Computed values

Compound	System	Functional	Remark	Result
Sc/F co-substituted polar orthorhombic Hf<sub>0.5</sub>Zr<sub>0.5</sub>O<sub>2</sub>, Sc at 3.12% of the cation sublattice and F at 1.56% of the anion sublattice	stress-free, one quasi-random Zr16Hf15ScO63F cell, uniform polarization reversal through the tetragonal structure	DFT-PBEsol	not checked against measurements	energy barrier to polarisation reversal, ΔE<sub>b</sub> 60.3 meV per formula unit; relative energy of the reversed state (initial state = 0, dopants not redistributed) 4.4 meV per formula unit; c-axis spontaneous polarization, half the polarization change on switching 53.1 μC/cm²
wurtzite AlN with 4.17% B and 4.17% Y on the cation sublattice	stress-free, one quasi-random Al44B2Y2N48 cell, lowest unconstrained path found for polarization reversal in 48 formula units	HSE06 on r2SCAN+rVV10 geometries	not checked against measurements	energy barrier to polarisation reversal, ΔE<sub>b</sub> 72.3 meV per formula unit
wurtzite GaN with Mg on 4.17% of the cation sites and Ta on 2.08% of the cation sites	stress-free, one quasi-random Ga45Mg2TaN48 cell, uniform polarization reversal through the layered hexagonal structure	HSE06 on r2SCAN+rVV10 geometries	not checked against measurements	energy barrier to polarisation reversal, ΔE<sub>b</sub> 433.5 meV per formula unit
wurtzite Al<sub>0.75</sub>Sc<sub>0.25</sub>N with 4.17% Mg and 4.17% Si on the cation sublattice	stress-free, one quasi-random Al32Sc12Si2Mg2N48 cell, lowest unconstrained path found for polarization reversal in 48 formula units	HSE06 on r2SCAN+rVV10 geometries	not checked against measurements	energy barrier to polarisation reversal, ΔE<sub>b</sub> 73.9 meV per formula unit
wurtzite AlN with 8.33% Ga and 8.33% La on the cation sublattice	stress-free, one quasi-random Al40Ga4La4N48 cell, lowest unconstrained path found for polarization reversal in 48 formula units	DFT (LDA)	not checked against measurements	energy barrier to polarisation reversal, ΔE<sub>b</sub> 69.5 meV per formula unit
wurtzite Al<sub>0.67</sub>Sc<sub>0.33</sub>N with 4.17% Zn and 4.17% Hf on the cation sublattice	stress-free, one quasi-random Al28Sc16Hf2Zn2N48 cell, lowest unconstrained path found for polarization reversal in 48 formula units	HSE06 on r2SCAN+rVV10 geometries	not checked against measurements	energy barrier to polarisation reversal, ΔE<sub>b</sub> 53.3 meV per formula unit
Pca2₁ HfO<sub>2</sub> with Al on 6.25% and V on 6.25% of the cation sites	stress-free, one quasi-random Hf28Al2V2O64 cell, uniform polarization reversal with oxygen crossing the cation planes, through Pbcm	DFT-r2SCAN	not checked against measurements	energy barrier to polarisation reversal, ΔE<sub>b</sub> 155.5 meV per formula unit; relative energy of the reversed state (initial state = 0, dopants not redistributed) -10.2 meV per formula unit; c-axis spontaneous polarization, half the polarization change on switching 93.3 μC/cm²
cerium-doped HfO<sub>2</sub> in the polar Pca2_1 phase, Ce on 12.5% of cation sites	(001) film at -2% biaxial strain, one quasi-random Hf28Ce4O64 cell, lowest unconstrained path found for polarization reversal in 32 formula units	DFT-PBEsol	not checked against measurements	energy barrier to polarisation reversal, ΔE<sub>b</sub> 40.8 meV per formula unit
hexagonal wurtzite Al<sub>0.67</sub>Sc<sub>0.33</sub>N with a cation-site Hf fraction of 8.33% and an anion-site C fraction of 8.33%	stress-free, one quasi-random Al28Sc16Hf4C4N44 cell, lowest unconstrained path found for polarization reversal in 48 formula units	DFT-r2SCAN	not checked against measurements	energy barrier to polarisation reversal, ΔE<sub>b</sub> 49.9 meV per formula unit
polar orthorhombic (Pca21) ZrO2 with La on 3.12% of the cation sites and Cl on 1.56% of the anion sites	stress-free, one quasi-random Zr31LaO63Cl cell, uniform polarization reversal with the polar and spacer layers swapping roles	r2SCAN+rVV10	not checked against measurements; the band's highest image may be no saddle; another path to the same state is lower	energy barrier to polarisation reversal, ΔE<sub>b</sub> 93.9 meV per formula unit
Y-doped ferroelectric HfO<sub>2</sub> (Pca21, 12.5% cation substitution, 3.12% of O sites vacant for charge compensation) with dopants filling adjacent (001) cation planes one after another	stress-free, Hf28Y4O62 cell, uniform polarization reversal with the polar and spacer layers swapping roles	DFT-PBEsol	not checked against measurements; a more distorted form of the stress-free polar phase is lower	energy barrier to polarisation reversal, ΔE<sub>b</sub> 33.8 meV per formula unit; relative energy of the reversed state (initial state = 0, dopants not redistributed) 21.4 meV per formula unit; c-axis spontaneous polarization, half the polarization change on switching 43.2 μC/cm²
wurtzite AlN with 4.17% Be and 4.17% Zr on the cation sublattice	stress-free, one quasi-random Al44Be2Zr2N48 cell, uniform polarization reversal through the layered hexagonal structure	HSE06 on r2SCAN+rVV10 geometries	not checked against measurements	energy barrier to polarisation reversal, ΔE<sub>b</sub> 199.8 meV per formula unit
polar orthorhombic (Pca21) ZrO<sub>2</sub> with Ga on 6.25% of the cation sites and compensating vacancies on 1.56% of the O sites	(001) film at -2% biaxial strain, one quasi-random Zr30Ga2O63 cell, uniform polarization reversal through the tetragonal structure	HSE06 on r2SCAN+rVV10 geometries	not checked against measurements	energy barrier to polarisation reversal, ΔE<sub>b</sub> 42.4 meV per formula unit
polar orthorhombic (Pca21) HfO<sub>2</sub> with Er on 6.25% of the cation sites and compensating vacancies on 1.56% of the O sites	(111) film at +2% biaxial strain, one quasi-random Hf30Er2O63 cell, uniform polarization reversal with oxygen crossing the cation planes, through Pbcm	DFT-r2SCAN	not checked against measurements	energy barrier to polarisation reversal, ΔE<sub>b</sub> 187.3 meV per formula unit; relative energy of the reversed state (initial state = 0, dopants not redistributed) -2.5 meV per formula unit; c-axis spontaneous polarization, half the polarization change on switching 71.9 μC/cm²
Pca21-phase HfO<sub>2</sub> with strontium on 3.12% of its cation sites, 1.56% of its O sites vacant to compensate and a further 1.56% vacant without compensation	stress-free, one quasi-random Hf31SrO62 cell, uniform polarization reversal with the polar and spacer layers swapping roles	r2SCAN+rVV10	not checked against measurements; another path to the same state is lower	energy barrier to polarisation reversal, ΔE<sub>b</sub> 104.4 meV per formula unit
wurtzite AlN with 16.7% In and 16.7% Gd on the cation sublattice	stress-free, one quasi-random Al32In8Gd8N48 cell, lowest unconstrained path found for polarization reversal in 48 formula units	DFT (LDA)	not checked against measurements	energy barrier to polarisation reversal, ΔE<sub>b</sub> 69.3 meV per formula unit
Pca2₁ Hf<sub>0.5</sub>Zr<sub>0.5</sub>O<sub>2</sub> with Sr on 6.25% and Ta on 12.5% of the cation sites	stress-free, one quasi-random Hf13Zr13Ta4Sr2O64 cell, uniform polarization reversal with oxygen crossing the cation planes, through Pbcm	DFT (LDA)	not checked against measurements	energy barrier to polarisation reversal, ΔE<sub>b</sub> 139.7 meV per formula unit; relative energy of the reversed state (initial state = 0, dopants not redistributed) -1.2 meV per formula unit; c-axis spontaneous polarization, half the polarization change on switching 72.1 μC/cm²
polar orthorhombic (Pca21) HfO<sub>2</sub> with Gd on 12.5% of the cation sites and compensating vacancies on 3.12% of the O sites	(111) film at +2% biaxial strain, one quasi-random Hf28Gd4O62 cell, lowest unconstrained path found for polarization reversal in 32 formula units	DFT (LDA)	not checked against measurements	energy barrier to polarisation reversal, ΔE<sub>b</sub> 36.0 meV per formula unit
wurtzite AlN with 25% Zn and 8.33% Mo on the cation sublattice	stress-free, one quasi-random Al32Zn12Mo4N48 cell, uniform polarization reversal through the layered hexagonal structure	r2SCAN+rVV10	not checked against measurements; an electronic state is unsure; a structure has almost no gap, so the k-mesh may be too coarse; a structure wasn't relaxed in its final electronic state	energy barrier to polarisation reversal, ΔE<sub>b</sub> 198.4 meV per formula unit; relative energy of the reversed state (initial state = 0, dopants not redistributed) 20.7 meV per formula unit
polar Pca2₁ phase of Hf<sub>0.5</sub>Zr<sub>0.5</sub>O<sub>2</sub> doped with N on 3.12% of anion sites and compensated by vacancies on 1.56% of O sites	(001) film at -2% biaxial strain, one quasi-random Hf16Zr16O61N2 cell, uniform polarization reversal through the tetragonal structure	DFT-PBEsol	not checked against measurements	energy barrier to polarisation reversal, ΔE<sub>b</sub> 45.1 meV per formula unit; relative energy of the reversed state (initial state = 0, dopants not redistributed) 12.5 meV per formula unit; c-axis spontaneous polarization, half the polarization change on switching 55.8 μC/cm²
Pca2₁ HfO<sub>2</sub> with 12.5% La on cation sites and compensating vacancies on 3.12% of O sites, dopants filling adjacent cation planes perpendicular to the b axis in turn	stress-free, Hf28La4O62 cell, uniform polarization reversal with oxygen crossing the cation planes, through Pbcm	DFT-PBEsol	not checked against measurements; includes an atom's hop to another site	energy barrier to polarisation reversal, ΔE<sub>b</sub> 134.6 meV per formula unit; relative energy of the reversed state (initial state = 0, dopants not redistributed) 14.3 meV per formula unit; c-axis spontaneous polarization, half the polarization change on switching 65.5 μC/cm²
wurtzite AlN with 16.7% Zn and 16.7% Si on the cation sublattice	(0001) film at +2% biaxial strain, one quasi-random Al32Zn8Si8N48 cell, lowest unconstrained path found for polarization reversal in 48 formula units	DFT-PBEsol	not checked against measurements	energy barrier to polarisation reversal, ΔE<sub>b</sub> 85.5 meV per formula unit
Pca2₁ Hf<sub>0.5</sub>Zr<sub>0.5</sub>O<sub>2</sub> with Ba on 3.12% and W on 3.12% of the cation sites	stress-free, one quasi-random Hf15Zr15BaWO64 cell, uniform polarization reversal through the tetragonal structure	HSE06 on r2SCAN+rVV10 geometries	not checked against measurements; the tetragonal structure is no minimum here, so the path may pass by others	energy barrier to polarisation reversal, ΔE<sub>b</sub> 39.0 meV per formula unit
Pca2₁ Hf<sub>0.5</sub>Zr<sub>0.5</sub>O<sub>2</sub> with Y on 3.12% and P on 3.12% of the cation sites	stress-free, one quasi-random Hf15Zr15YPO64 cell, uniform polarization reversal through the tetragonal structure	DFT-PBEsol	not checked against measurements; probably an upper bound	energy barrier to polarisation reversal, ΔE<sub>b</sub> 23.9 meV per formula unit
Sc/H co-substituted polar orthorhombic Hf<sub>0.5</sub>Zr<sub>0.5</sub>O<sub>2</sub>, Sc at 3.12% of the cation sublattice and H at 1.56% of the anion sublattice	stress-free, one quasi-random Zr16Hf15ScO63H cell, uniform polarization reversal with the polar and spacer layers swapping roles	HSE06 on r2SCAN+rVV10 geometries	not checked against measurements; may be too low, as this method's own top may lie elsewhere; another path to the same state is lower	energy barrier to polarisation reversal, ΔE<sub>b</sub> 54.8 meV per formula unit
wurtzite AlN with Y on 33.3% of the cation sites	(0001) film at -2% biaxial strain, one quasi-random Al32Y16N48 cell, lowest unconstrained path found for polarization reversal in 48 formula units	DFT (LDA)	not checked against measurements	energy barrier to polarisation reversal, ΔE<sub>b</sub> 31.1 meV per formula unit
wurtzite AlN with C on 4.17% of the anion sites and O on 4.17% of the anion sites	stress-free, Al48C2N44O2 cell, uniform polarization reversal through the layered hexagonal structure	DFT-PBEsol	not checked against measurements	energy barrier to polarisation reversal, ΔE<sub>b</sub> 176.0 meV per formula unit; relative energy of the reversed state (initial state = 0, dopants not redistributed) 0.0 meV per formula unit; c-axis spontaneous polarization, half the polarization change on switching 132.6 μC/cm²
wurtzite AlN with 8.33% Mg and 8.33% Si on the cation sublattice	(0001) film at -3% biaxial strain, one quasi-random Al40Mg4Si4N48 cell, lowest unconstrained path found for polarization reversal in 48 formula units	r2SCAN+rVV10	not checked against measurements	energy barrier to polarisation reversal, ΔE<sub>b</sub> 92.8 meV per formula unit
polar orthorhombic (Pca21) HfO<sub>2</sub> with Sr on 6.25% of the cation sites and compensating vacancies on 3.12% of the O sites	(111) film at 0% biaxial strain, one quasi-random Hf30Sr2O62 cell, lowest unconstrained path found for polarization reversal in 32 formula units	HSE06 on r2SCAN+rVV10 geometries	not checked against measurements	energy barrier to polarisation reversal, ΔE<sub>b</sub> 32.6 meV per formula unit
Pca2₁ Hf<sub>0.5</sub>Zr<sub>0.5</sub>O<sub>2</sub> with Ge on 3.12% and Ti on 3.12% of the cation sites	stress-free, one quasi-random Hf15Zr15GeTiO64 cell, uniform polarization reversal with oxygen crossing the cation planes, through Pbcm	r2SCAN+rVV10	not checked against measurements	energy barrier to polarisation reversal, ΔE<sub>b</sub> 145.3 meV per formula unit; relative energy of the reversed state (initial state = 0, dopants not redistributed) 0.0 meV per formula unit; c-axis spontaneous polarization, half the polarization change on switching 72.7 μC/cm²
wurtzite ZnO with 8.33% Na and 8.33% Al on the cation sublattice	stress-free, one quasi-random Zn40Na4Al4O48 cell, lowest unconstrained path found for polarization reversal in 48 formula units	DFT-r2SCAN	not checked against measurements	energy barrier to polarisation reversal, ΔE<sub>b</sub> 48.5 meV per formula unit
hexagonal wurtzite AlN with a cation-site Si fraction of 2.08% and an anion-site C fraction of 2.08%	stress-free, one quasi-random Al47SiCN47 cell, lowest unconstrained path found for polarization reversal in 48 formula units	DFT (LDA)	not checked against measurements	energy barrier to polarisation reversal, ΔE<sub>b</sub> 91.7 meV per formula unit